{"formula": "a-SiO2 surface at a coverage of 4.1 OH/nm²", "case": "band of the torsion of CH3 bonded to N (mixed with the rock of CH3 bonded to N; one mode per cell) at the reacting site before the step O-H* + O-Hf(C5H5)(NMe2)2* → (O)2Hf(C5H5)(NMe2)* + HNMe2 (earlier: HfCp(NMe2)3 binds at O-H and loses NMe2 as HNMe2), 1.5 nm² surface cell", "xc": "r2SCAN+rVV10", "remark": "one small patch, and a learned potential made the glass", "relative weight of the specified vibration in the band [%]": 51}